Q: What does r²SCAN give for LiRbSiF₆ in No. 149?
A: The theoretical density is 2.97 g/cc, the energy relative to competing phases is 18 meV atom⁻¹ and the cohesive energy is 4.72 eV atom⁻¹.